Simulation summary

hydroxylated monoclinic HfO2(001), with 7.6 bridging OH per nm², surface Hf atom (bonded to 6 O, and to O of the adsorbate; 1.1 Å below the adsorbate-free surface's top heavy atom) beside intact adsorbed acetylacetone (enol), coverage 0.95 per nm² by PBEsol ΔSCF on r2SCAN+rVV10 geometries (remark: its lab check passed, but had no case like this; at best metastable, as a reacted form is lower; less sure for a transition metal in a compound) -> core-level Hf 4f7/2 binding-energy shift (relative to the substrate's own line) 0.02 eV